Computed values

Ti3Te4 [P63/m, hexagonal], (10-10) face / r2SCAN / surface energy: 0.44 J/m2
Ba3La(CN2)2F5 [Cm] / HSE06 / magnetic moment per atom: 0.00 μ_B/atom